Simulation summary

hybrid DFT (HSE06) predicts that ScSbO3 [No. 12] has a calculated E_g (direct) of 4.204 eV.

HSE06@PBE gives RbSrCO3F [P-6m2] a calculated E_g (direct) of 5.993 eV.

HSEsol predicts that CdHg3Se2Te2 [No. 25] (constrained to the Hg3ZnSe2Te2 lattice) has a calculated E_g (direct) of 0.176 eV.

DD-r2SCANH predicts that Ag2CdI4 [No. 121] has a calculated E_g (direct) of 3.640 eV.

r2SCAN+D3(BJ) predicts that boron monoselenide (BSe) [No. 166] (constrained to the BS lattice) has a calculated E_g (direct) of 3.814 eV.

HISS gives AgCuHgGeSe4 [I-4] (+1% biaxial strain in the (100) plane) a calculated E_g (direct) of 0.900 eV, an E(ε) − E(0) of 1.099 meV atom⁻¹ and an average in-plane stress (tensile positive) of 0.672 GPa.

HSE06+D3(BJ) predicts that Sn3ZrSe8 [No. 10] (remark: doubtful) has a calculated E_g (direct) of 0.824 eV.

HSEsol predicts that CdAg2GeSe3Te [No. 8] (biaxially strained by +0.8% in the (010) plane) has a calculated E_g (direct) of 0.620 eV, an E(ε) − E(0) of 0.886 meV atom⁻¹ and an average in-plane stress (tensile positive) of 0.661 GPa.